compound & space group & case & functional & remark & result \\
\hline
CaPtSi & P21/c & - & r2SCAN meta-GGA & - & mean atomic volume 19.9 A^3/atom \\
MgNi2Si2 & I4/mmm & - & DFT-LDA & - & DOS within ~0.4 eV of EF 0.476 states/eV per atom \\
Cr7Nb6(10-11) surface & R-3m & 8.3 Å thick film & HISS & doubtful: it includes the strain energy of another functional's geometry & surface energy σ 3.04 J/m^2 \\
CaO4Ti2 & Cmcm & strontium substitutional on calcium, substitution level 1/6 & HISS & - & DOS within ~0.4 eV of EF 0.061 states/eV per atom \\
L12 FePt3 & Pm-3m & arsenic substitutional on platinum, substitution level 1/24 & r2SCAN meta-GGA & not the ground state & a 3.893 angstrom; ⟨dNN⟩ (dopant site, 12-fold coordination) 2.761 angstrom; volume change per atom 0.266 % \\
RuCuGa2 & P4/mmm & - & SevenNet-l3i5 (machine-learned potential) & doubtful: it relaxed to a cell whose proportions differ from the given one's by over 8% & lowest zone-centre optic mode frequency (negative when imaginary) 88.05 cm-1 \\
Al5IrNi2Rh2(110) surface & P4/mmm & 6.2 Å thick film & DFT (PBEsol) & - & vacuum work function 4.88 eV \\
Ba2OSnSr & P4/mmm & - & AM05 & doubtful: the cell and its end members may not have kept one structure & excess enthalpy over a mechanical mixture of Pm-3m Ba3SnO and Pm-3m Sr3SnO 19.05 meV atom⁻¹ \\
FeNi5(110) surface & P4/mmm & 10.4 Å thick film & DFT (PBEsol) & - & magnetization M 1.01 μB per atom \\
LiCd2GaS4 & I-42m & neutral Ga vacancy, 32-atom cell, from the pure elements & DFT (PBEsol) & - & defect formation enthalpy ΔHf 6.28 eV \\
Ag2Au5(100) surface & C2/c & 12.8 Å thick film & r2SCAN meta-GGA & - & mean nearest-neighbor separation 2.818 angstrom; slab thickness d between the centres of the outermost atoms 11.59 angstrom; minimum atomic pair distance r_min 2.759 angstrom \\
CdCN2 & I-42d & (110) surface, 6.9 Å film & r2SCAN+D3(BJ) & doubtful: it includes the strain energy of another functional's geometry & surface energy σ 0.39 J/m^2 \\
F4Rb2V & I4/mmm & neutral fluorine vacancy defect (next to 1 V), 28 atoms per supercell, pure elements as reference & DFT-LDA & doubtful: it includes the strain energy of another functional's geometry & defect formation enthalpy ΔHf 6.69 eV \\
Bi2O6PbSn & R3 & - & DFT (PBEsol) & - & electron band mass 0.82 m0 \\
Al5As2Sb3 & Cm & - & PET-MAD-S 1.6+D3(BJ) (machine-learned potential) & - & aggregate shear-wave velocity VS 2.810 km s⁻¹; θD from elastic constants 312.8 K \\
Cd5SSe4 & I-4 & (100) surface, 14.3 Å film & PET-OMAD-S (machine-learned potential) & - & surface energy σ 0.62 J/m^2 \\
HNi2 & P-3m1 & neutral hydrogen vacancy defect, 27-atom cell, Ni-rich growth conditions & DFT-LDA & doubtful: it includes the strain energy of another functional's geometry & defect formation enthalpy ΔHf 0.35 eV \\
AlCo2Ge2Si & P-4m2 & - & DFT (PBEsol) & - & mean atomic volume 13.9 A^3/atom \\
CN2Ti6 & P4_2/mnm & - & r2SCAN meta-GGA & - & DOS within ~0.4 eV of EF 0.504 states/eV per atom \\
H6NiSr & R-3m & neutral strontium vacancy defect, 32 atoms per supercell, pure elements as reference & DFT-LDA & - & defect formation enthalpy ΔHf 8.25 eV \\
BPt2(010) surface & Fddd & 8.6 Å thick film & r2SCAN meta-GGA & doubtful & DOS within ~0.2 eV of EF 0.324 states/eV per atom \\
C2Zr3 & Immm & - & BEEF-vdW & - & DOS within ~0.4 eV of EF 0.483 states/eV per atom \\
Al5Ir4Rh & P4/mmm & - & DFT (PBEsol) & without LO-TO splitting & highest optical phonon frequency at Γ 440 cm-1 \\
2H-NbSe2 & P63/mmc & Sb substituting for Se, 1 in 36 & BEEF-vdW & doubtful: the cells may differ in a second way, such as a distortion that only some of them made, so their differences needn't come from the stated change & DOS within ~0.4 eV of EF 0.715 states/eV per atom \\